Simulation summary

| crystal | space group | system | method | remark | result |
|---|---|---|---|---|---|
| the gas-phase reaction SnCl4 + NH3 → SnCl3(NH2) + HCl | - | - | ωB97M(2)//PBE0-D3(BJ) | not checked against measurements | 298 K reaction enthalpy 65.3 kJ/mol |
| hydroxylated monoclinic ZrO2(-111), with 4.5 bridging OH per nm² | - | O atom (in C5H9O2; bonded to C, and to Zr of the surface; accepting an H bond from O; one of 2 alike) of reacted tBuCOOH (split into C5H9O2 (on Zr) and H (on O)), coverage 0.75 per nm² | PBEsol ΔSCF on r2SCAN+rVV10 geometries | its lab check passed, but had no case like this; other products may be lower | BE(O 1s) relative to E_vac of the surface prior to adsorption (single-line experimental calibration) 536.56 eV; oxygen 1s core-electron binding energy shift (ΔCEBE) from the same level in the substrate 1.73 eV |
| gaseous FeOCl | - | name: chlorooxoiron | ωB97M-V//ωB97X-D3(BJ) | a ground state's spin is unsure | spin multiplicity of the ground state 6 |
| Rh2Zn11 | I-43m | - | rev-vdW-DF2 | not checked against measurements | formation energy from the elements -0.24 eV per atom |
| a-In–Ga–Zn–O with cation ratio In:Ga:Zn = 5:1:6 | - | Ga atom (neighbours O at 1.83, 1.89 and 1.89 Å; H at 1.62 Å; nearest metal Zn at 3.13 Å; 1.62 Å from the defect) at an O vacancy holding one H (charge -1; as H on metal; the missing O was bonded to 1 In, 1 Ga and 1 Zn; nearest metals Ga at 1.8 Å, Zn at 2.1 Å, In at 2.7 Å, In at 3.0 Å and Zn at 3.0 Å) | r²SCAN | not checked against measurements; a learned potential made the glass; it may ionize in a larger cell; metals trap two of the electrons, and in HSE06 such forms are almost never as stable as charge +1; includes a lasting rearrangement of the glass; without the cell's charged background, about 0.2 eV higher per unit of positive charge; with the core hole its sign may differ | Ga 1s binding energy shift without final-state effects, relative to the Ga average in the defect-free film 0.72 eV; initial-state chemical shift of the Ga 1s XPS binding energy from the same atom's defect-free value 0.61 eV |
| clean Cu(111) surface | - | Cl atom (bonded to 3 Cu of the surface; one of 3 alike) of reacted AsCl3 (split into As (on Cu) and 3 × Cl (on Cu)), areal coverage of 1.14 per square nanometer | r2SCAN ΔSCF on r2SCAN+rVV10 geometries | its lab check passed, but had no case like this; other products may be lower | Fermi-referenced Cl 2p3/2 XPS binding energy calibrated to a single measured peak 198.31 eV |
| SnO2 (P42/mnm) with As on 6.25% of the Sn sites (1.7×10²¹ cm⁻³) | - | periodic array of neutral dopants, at the undoped r2SCAN lattice, no spin-orbit coupling | LAK on r2SCAN geometries | not checked against measurements | number of free electrons per dopant atom 1 |
| CO2 adsorbed on Ir(111) precovered with 9.7 O per nm² | - | 1.03 nm² cell | rev-vdW-DF2 | the search may have missed a lower arrangement of the layer | d_O–C of the adsorbed species 1.17 Å |
| atomic H adsorbed on Al-terminated RuAl(100) precovered with 5.6 CH3 per nm² | - | 1.07 nm² cell | rev-vdW-DF2 | - | adsorbate net charge from Bader charge analysis -0.38 e; adsorbate-induced work function change -0.04 eV; highest unscaled harmonic adsorbate frequency ω_max 1776 cm-1 |
| BCl3 adsorbed on bare bixbyite In2O3(111) | - | coverage 0.56 per nm², reacted: split into BCl2 (on O) and Cl (on In), 1 B-Cl bond opened | ωB97M-V//r2SCAN+rVV10 | not checked against measurements; other products may be lower | reactive adsorption energy relative to the gas-phase molecule (negative = exothermic) -3.54 eV |
| (2×1)-reconstructed Si(100) surface with each dimer capped by one NH2 and one H and all NH2 on the same side of the row | - | gain peak (mostly the bend of NH bonded to two Si) in the infrared difference spectrum (after less before, reacting groups only, field normal to the surface, 20 cm-1 line width) of the step N-H* + SiMe3(NMe2) → N-SiMe3* + HNMe2, cell area 1.2 nm² | r2SCAN+rVV10 | not checked against measurements; this method's intensities are noisy on Si and Ge, and weak ones by twofold or more; the product may have lower forms | integrated absorption intensity A gained per cell, as for one IR line of equal height 41 km/mol |
| gaseous TiH2F2 | - | name: difluorodihydridotitanium | PBE0-D3(BJ)//ωB97X-D3(BJ) | not checked against measurements | ionization energy without geometry relaxation 11.86 eV; AIE (cation rearranges) 8.04 eV; VEA 1.31 eV; adiabatic electron affinity E_ea 1.74 eV; VDE of the anion 2.09 eV |
| interstitial O at the metastable form of the coincidence interface of tetragonal MoSi2(110) with O-terminated α-quartz SiO2(0001) | - | one solute atom per 1.59 nm², matched at 9:7 surface cells, rotated by 19°, SiO2 strained by 4.4% and 4% | GGA-PBEsol | not checked against measurements; an idealized interface, with no sites tried inside the SiO2; the partner has distorted; the clean interface may be only metastable | minimum segregation energy over all sites, referenced to an interstitial site in bulk MoSi2 (negative = attractive) -4.97 eV |
| free-standing (001)-cut membrane of rutile-structured TiO2 (P42/mnm) comprising 10 cationic layers | - | after in-plane lattice relaxation, areas referred to the as-cut slab, bare surfaces | one-shot HSE06 on r2SCAN+rVV10 orbitals and geometries | not checked against measurements; the k-mesh can miss a band edge | IP (average of both sides) 6.99 eV |
| gaseous Ru(allyl)2 | - | name: bis(allyl)ruthenium | PBE0-D3(BJ)//ωB97X-D3(BJ) | a ground state's spin is unsure | ΔE_elec(triplet − singlet) 0.04 eV |
| Ru | P63/mmc | adsorbed atomic H on the (0001) surface, unreconstructed, with the A step (close-packed, with a square microfacet), on the vicinal (01-19) surface with terraces 10.5 Å wide on average, between A and B steps in turn, one H per 8.1 Å of step | GGA-PBEsol | not checked against measurements; the binding is too near zero to tell its sign | step binding energy (most stable step site vs. most stable terrace site, positive if the step is favored) -0.04 eV; step energy change Δβ per unit length (H moved from terrace to step) 5 meV/Å; log₁₀ of the step/terrace Boltzmann population ratio per site at 25 °C (lowest-energy site of each, dilute limit) -0.7; log₁₀ of the step/terrace Boltzmann population ratio per site at 200 °C (lowest-energy site of each, dilute limit) -0.4; log₁₀ of the step/terrace Boltzmann population ratio per site at 400 °C (lowest-energy site of each, dilute limit) -0.3 |
| Mg-doped antipolar orthorhombic Pbca HfO2 with 3.12% Mg on the cation sites and 1.56% charge-compensating O vacancies on the O sites | - | in-plane cell vectors of the polar phase's (001) plane scaled by +1% biaxial strain, own orientation of lowest energy, one special quasi-random Hf31MgO63 cell | HSE06 on r2SCAN+rVV10 geometries | not checked against measurements | energy relative to the polar orthorhombic Pca2_1 film -10.6 meV per formula unit |
| buckled-dimer Si0.5Ge0.5(100)p(2×2) surface without adsorbates | - | surface Si atom (bonded to 3 Ge; 0.9 Å below the surface's top heavy atom) | r2SCAN on r2SCAN+rVV10 geometries | one random arrangement of the alloy; less sure, as electrons probably drifted into a level that the hole pulls down | q_Bader(Si) with the core hole (hole charge included) -0.48 e |
| amorphous In-Zn oxide (In:Zn = 1:1) | - | O atom (neighbours Zn at 2.11 Å (which has 4 O), In at 2.12 Å (5 O), In at 2.15 Å (5 O), In at 2.22 Å (6 O); 3.47 Å from the defect) at an O vacancy (charge +1; the missing O was bonded to 3 In and 1 Zn; nearest metals Zn at 1.8 Å, In at 2.1 Å, In at 2.1 Å, In at 2.9 Å and In at 3.1 Å) | LAK on r2SCAN geometries | not checked against measurements; a learned potential made the glass; it may ionize in a larger cell; this form is never the stable one in HSE06 | ¹⁷O a_iso -44.6 MHz; ¹⁷O hyperfine principal value (smallest in magnitude) -35.7 MHz; intermediate-magnitude ¹⁷O A-tensor principal component -35.9 MHz; oxygen-17 principal hyperfine parameter A of largest magnitude -62.3 MHz |
| a-InGaZnO4 (cooling rate 270 K/ps) | - | Zn atom (bonded to 4 O; 3.99 Å from the defect) at interstitial H (charge +1; as a hydroxyl; nearest metals Zn at 2.6 Å, In at 2.6 Å, In at 2.7 Å, Ga at 3.4 Å and Ga at 3.4 Å) | LAK on r2SCAN geometries | such values missed their lab check; a learned potential made the glass | ⁶⁷Zn quadrupolar coupling constant C_Q 10.7 MHz |
| the gas-phase dissociative ionization e⁻ + (CF3CO)2O → CF3CO2⁺ (as loosely held pieces) + CF3CO + 2 e⁻ | - | parent molecule: trifluoroacetic anhydride | r2SCAN-D4//ωB97X-D3(BJ) | - | thermodynamic threshold energy at 0 K 11.26 eV |
| amorphous Al2O3 | - | reaction Al-O + H2O → Al-OH + H-O of one molecule with one Al-O bond, at one 1.83 Å bond picked for a low transition state and for a low product, with the attacked Al bonded to 5 O, and the leaving O to 3 Al at angles of 118° and 148° to the bond, with the molecule beside it, before it reacts | r2SCAN+rVV10 | a learned potential made the glass; other bonds change too | Bader charge on the attacked Al atom 2.53 e; leaving O Bader charge -1.65 e; QTAIM charge of the molecule's O atom -1.42 e; QTAIM charge of the transferred H atom 0.69 e |
| initially bare monoclinic HfO2(-111), then modified (O replaced by 2 Br: 3.1 per nm²) | - | recoil ejection of Br from the surface, kick along the outward normal to the Br atom, which has 1 Br-Hf bond to the surface and is outermost, 1.31 nm² cell at 0 K | r²SCAN | on a coarse k-mesh that may miss the band edges | computed bandgap (E_g) of the slab model before recoil momentum is imparted 3.29 eV |
| CoI(CO)(g) dissociating to CoI(g) and CO(g) | - | - | B2GP-PLYP-D3(BJ)//ωB97X-D3(BJ) | not checked against measurements | energy required to break the bond at T = 0 K 1.90 eV |
| β-silicon nitride | - | Ti_Si-Si_N complex, defect charge +3, Cs point symmetry | PBEsol at r2SCAN's lattice | - | ⟨d(Si–N)⟩ over 3 N neighbors of the defect Si 1.716 Å |
| (-111) surface of β-ZrF4 | - | reaction Zr* + 4 F* + 2 HBr(g) → Zr vacancy + ZrF2Br2(g) + 2 HF(g) at a top Zr atom (originally bonded to 6 F), 1.80 nm² surface cell | ωB97M-V//r2SCAN+rVV10 | r2SCAN+rVV10 missed its lab check on which materials etch | overall energy of reaction per atom etched 3.17 eV |
| Σ59 (553)[1-10] symmetric tilt grain boundary in rock-salt HfN | - | - | LAK + Landauer transport | the same calculation in r2SCAN missed its lab check on pure metals' clean boundaries; a lower structure may exist; may depend on the cell's size | RA product 3.82 fΩ m²; mean electron reflectance 81.7 %; Landauer conductance per unit cross-sectional area 0.2136 ×10¹⁵ S/m² |
| OH-terminated α-cristobalite SiO2(101) bearing 4.9 single Si–OH groups per square nanometer | - | C atom (in a molecule with no bond to the surface; bonded to 4 C; one of 2 alike) of intact adsorbed 2,2,6,6-tetramethyl-3,5-heptanedione (enol), areal coverage of 0.61 per square nanometer | HSE06 ΔSCF on r2SCAN+rVV10 geometries | its lab check passed, but had no case like this | BE(C 1s) relative to E_vac of the surface prior to adsorption (single-line experimental calibration) 291.15 eV |
| C in place of one Ti atom in the top plane of the Si/Ti-terminated C54-TiSi2(131) surface | - | axes a < b < c, C relaxes off the site | rev-vdW-DF2 | metastable, as the impurity lies lower away from the site | C height above the topmost atoms of the clean surface -0.79 Å; deviation of the carbon atom from the regular lattice position 1.23 Å; C–Si nearest-neighbour distance 1.85 Å; C–Ti nearest-neighbour distance 2.20 Å; QTAIM charge of C -2.16 e; maximal displacement magnitude among host atoms 0.53 Å |
| Al(iPr-amd)I2/CoAl(110) (Al/Co termination) | - | iPr-amd: N,N'-diisopropylacetamidinate | detailed balance with unit sticking on RPBE//rev-vdW-DF2 | the same calculation in rev-vdW-DF2 missed its lab check on binding energies; an adsorbate has partly split | desorption rate constant at 200 °C, log10(k/s⁻¹) 4.1; desorption rate constant at 300 °C, log10(k/s⁻¹) 6.7; desorption rate constant at 400 °C, log10(k/s⁻¹) 8.5 |
| TaNiAs | Pnma, no. 62 | after r2SCAN structural relaxation, unit cell with b < a < c | r2SCAN + Boltzmann transport with a constant mean free path | this method missed its lab check; the bands' parts of the mean Hall coefficient nearly cancel, so unequal scattering could change even its sign | single-band carrier concentration at 295 K from the absolute value of the mean R_H 0.259 ×10²² cm⁻³; ratio of Hall mobility to mean free path (in nm) at 295 K 4.92 cm² V⁻¹ s⁻¹ |
| aluminum nitride | - | Al_N center, charge +1, spin 3/2, about C3v symmetry, nucleus: Al with 4 N at 1.85 to 1.95 Å and 1 Al at 2.61 Å, 4.58 Å from the atom with the most spin, mean of 3 alike | r2SCAN on HSE06 geometries | - | local spin population from Voronoi analysis 0.011 electrons |